Calculations on Zr8C4ON3 (R-3m, #166) with r2SCAN yield an imaginary part of the interband dielectric function at 3 eV of 4.4 and an imaginary part of the interband dielectric function at 5 eV of 7.9.
With r2SCAN, we obtain for SrPd6Ga12 (R-3m, #166) a λ at the reflectance dip of 740 nm and a reflectance R(λ_dip) of 62 %.
With r2SCAN, we obtain for TiAuZn4 (P6/mmm, #191) a R(450 nm) of 40 %, a R(550 nm) of 46 %, a R(633 nm) of 49 % and a R(650 nm) of 50 %.
With r2SCAN, we obtain for Mg3Rh2Ag (P4/mmm, #123) a ρλ along the worst axis of 15.5 ×10⁻¹⁶ Ω m².
Calculations on Y3Au2Zn2Si4 (Immm, #71) with r2SCAN yield an ω_p of 3.47 eV, a √⟨v_F²⟩ of 4.83 ×10⁵ m/s, a product of electrical resistivity ρ and carrier mean free path λ of 21.4 ×10⁻¹⁶ Ω m², a plasma frequency along the direction where it is lowest of 2.44 eV, a max. plasma freq. of 3.99 eV and an electrical resistivity times electron mean free path (ρ·λ) for transport along the best axis of 17.0 ×10⁻¹⁶ Ω m².
Calculations on Tl2DyBiSe4 (P2/m, #10) with r²SCAN+rVV10 yield a mean net atomic charge of Tl from Bader analysis of 0.56 e, a mean net atomic charge of Dy from Bader analysis of 1.88 e, a mean net atomic charge of Bi from Bader analysis of 1.17 e and a mean net atomic charge of Se from Bader analysis of -1.04 e.
Calculations on CaNi2Zn2 (I4/mmm, #139) with r2SCAN yield an imaginary part of the interband dielectric function at 3 eV of 9.2 and an imaginary part of the interband dielectric function at 5 eV of 2.9.
Calculations on MgCuZn3 (Cmcm, #63) with r2SCAN (remark: elastically unstable) yield an elastic modulus c11 of 143 GPa, an elastic modulus c12 of 66.8 GPa, an elastic modulus c13 of 46.7 GPa, an elastic modulus c22 of 146 GPa, an elastic modulus c23 of 55.2 GPa and an elastic modulus c33 of 123 GPa.